DFT results

Formula & Case & Theory & Remark & Q_Bader of C (ground state) [e] & QTAIM charge of C in the presence of the core hole, including the hole's charge [e] & Screening electrons gained by the adsorbate with the core hole (Bader count, which overstates charge transfer) & Highest minus lowest initial-state C 1s core-level shift (CLS) among like atoms [eV] \\
\hline
(101) surface of α-cristobalite SiO₂ with a single-silanol density of 4.9 nm⁻² & C atom (in C3H9O5Si; bonded to 3 H and O; one of 3 alike) of the adsorbed product of the step O-SiMe(OMe)2* + O3 → O-Si(OMe)2(OOOMe)* (earlier: SiMe(OMe)3 binds at O-H and loses OMe as MeOH), coverage 0.61 per nm² & r²SCAN on r²SCAN+rVV10 geometries & the product may have lower forms & 0.43 & -0.58 & 0.09 & 0.44 \\